Calculated properties

4H-silicon carbide, (Si_{C}–Mg_{Si}) defect complex, 4H, charge state +1, S = 1/2, hexagonal Si and quasi-cubic C sites, approximately Cs symmetry by r²SCAN on HSE06 geometries (remark: this charge is never the stable one) => total carbon spin population 0.43 electrons, total magnesium spin population 0.00 electrons, total silicon spin population 0.57 electrons